Computed values

Compound, Space group, Functional, Result
NaAlO2, Pna21, r²SCAN, bulk elastic modulus 88 GPa
cubic Sc3Ir4Ga8, Fm-3m, r²SCAN, shear modulus 64 GPa; tensile modulus 169 GPa